| compound | space group | system | functional | remark | formation energy [eV] |
|---|---|---|---|---|---|
| K2Li2PbO4 | C2/m, #12 | neutral F at an interstitial site, 27-atom cell, μ_i = μ_i(pure element) | DFT-PBEsol | - | -0.56 |
| CaLa2Zn | P4/mmm, #123 | neutral native La interstitial, 32-atom cell, μ_i = μ_i(pure element) | DFT-PBEsol | doubtful | 1.53 |
| Fe12B5Si | Immm, #71 | neutral Si on the Fe site (14-fold site), 36-atom cell, μ_i = μ_i(pure element) | OFR2 | doubtful: it includes the strain energy of another functional's geometry | 1.15 |
| HgCr2Se4 | Fd-3m, #227 | neutral vacant Cr site, 28-atom cell, μ_i = μ_i(pure element) | DFT (r2SCAN) | - | 4.22 |
| Zr4InSiC2 | P-6m2, #187 | neutral Zr on the In site, 32-atom cell, μ_i = μ_i(pure element) | DFT-PBEsol | - | 1.14 |
| Mg3Sc2Au2Zn | P-4m2, #115 | neutral Au on the Sc site, 32-atom cell, μ_i = μ_i(pure element) | DFT (r2SCAN) | - | 0.87 |
| Ag2Cr3TaS8 | R-3m, #166 | neutral vacant Cr site, 28-atom cell, μ_i = μ_i(pure element) | hybrid DFT (HSE06) | doubtful: it includes the strain energy of another functional's geometry | 5.44 |
| Cs2K2HgAs2 | R-3m, #166 | neutral vacant As site, 28-atom cell, μ_i = μ_i(pure element) | DFT (r2SCAN) | - | 2.28 |
| NaCl-type NaH | - | neutral vacant Na site, 54-atom supercell, H-rich conditions | DFT (r2SCAN) | - | 2.94 |
| RaHN | I4mm, #107 | neutral vacant Ra site, 24-atom cell, μ_i = μ_i(pure element) | DFT-PBEsol | - | 3.69 |
| TaMo2ReSe8 | Pmm2, #25 | neutral vacant Se site (next to 1 Mo and 2 Ta), 24-atom cell, μ_i = μ_i(pure element) | PET-OMat-S (machine-learned potential) | doubtful: it includes the strain energy of another functional's geometry | 2.55 |
| β-UCdO4 | - | neutral vacant Cd site, 24-atom cell, μ_i = μ_i(pure element) | MACE-MPA-0 (machine-learned potential) | - | 4.72 |
| Nb14WZn | P4/mmm, #123 | neutral Zn on the Nb site (site 2 of 5), 32-atom cell, μ_i = μ_i(pure element) | DFT-PBEsol | - | -0.07 |
| Ti4As3 | I-43d | neutral As interstitial, 28-atom cell, As-rich | rSCAN | doubtful: it includes the strain energy of another functional's geometry | 4.66 |
| KMo6S8 | R-3 | neutral O interstitial, 30-atom cell, from the pure elements | DFT-PBEsol | - | -0.54 |
| Pb4S2SeTe | Pm, #6 | neutral vacant Se site, 32-atom cell, μ_i = μ_i(pure element) | r2SCAN+rVV10 | - | 2.68 |
| Pt5SnP | P4/mmm, #123 | neutral vacant Pt site (12-fold site), 28-atom cell, μ_i = μ_i(pure element) | r2SCAN+SOC | doubtful: it includes the strain energy of another functional's geometry | -0.04 |
| Ti3TaRu2 | P4/mmm | neutral Ta-on-Ru antisite, 24-atom cell, from the pure elements | OFR2 | doubtful: it includes the strain energy of another functional's geometry | 2.33 |
| Ti2Al | P-62m, #189 | neutral Ti on the Al site, 36-atom supercell, Al-rich conditions | DFT (LDA) | doubtful: it includes the strain energy of another functional's geometry | 0.91 |
| Ca3AsClBr2 | P4/mmm, #123 | neutral Cl on the As site, 28-atom cell, μ_i = μ_i(pure element) | hybrid DFT (HSE06) | doubtful: it includes the strain energy of another functional's geometry | 1.85 |
| Mg3Ga | P-6m2, #187 | neutral H at an interstitial site, 48-atom supercell, Mg-rich conditions | DFT (r2SCAN) | - | 0.15 |
| LaAu2Ge2 | P4/nmm, #129 | neutral vacant Ge site (5-fold site), 30-atom cell, μ_i = μ_i(pure element) | PET-OMAD-S (machine-learned potential) | - | 1.28 |
| ordered In0.25Al0.75As | P3m1, #156 | neutral Al on the In site, 32-atom cell, μ_i = μ_i(pure element) | DFT (LDA) | doubtful: it includes the strain energy of another functional's geometry | -0.56 |
| NbIrCo4 | F-43m | neutral Co vacancy, 24-atom cell, from the pure elements | DFT-PBEsol | - | 1.18 |
| Mg2CdTeO6 | R3, #146 | neutral vacant Te site, 40-atom cell, μ_i = μ_i(pure element) | hybrid DFT (HSE06) | doubtful: it includes the strain energy of another functional's geometry | 12.45 |
| Cd7STe6 | R3m, #160 | neutral vacant Cd site (site 5 of 7), 42-atom cell, μ_i = μ_i(pure element) | DFT (LDA) | doubtful: it includes the strain energy of another functional's geometry | 2.95 |
| In8Te3Se3S2 | Pm, #6 | neutral S on the In site (site 8 of 8), 32-atom cell, μ_i = μ_i(pure element) | HSE06+D3(BJ) | doubtful: it includes the strain energy of another functional's geometry | 1.85 |
| K2Sc2Bi2Se | I4/mmm, #139 | neutral vacant Sc site, 35-atom cell, μ_i = μ_i(pure element) | DFT-PBEsol | doubtful: the cell, or its vacuum, may be too small for this result | 2.12 |
| Ba3In2O5Se | P4/mmm, #123 | neutral native Ba interstitial, 33-atom cell, μ_i = μ_i(pure element) | hybrid DFT (HSE06) | doubtful: it includes the strain energy of another functional's geometry | 5.06 |
| Sr4YSe5 | I4/m, #87 | neutral native Sr interstitial, 30-atom cell, μ_i = μ_i(pure element) | DFT-PBEsol | - | 4.42 |
| Ti3Si | Pm-3n, #223 | neutral O at an interstitial site, 32-atom supercell, Si-rich conditions | DFT-PBEsol | - | -3.69 |
| ZrAuAl2 | P4/mmm, #123 | neutral vacant Au site, 32-atom cell, μ_i = μ_i(pure element) | r2SCAN+D3(BJ)+SOC | - | 2.73 |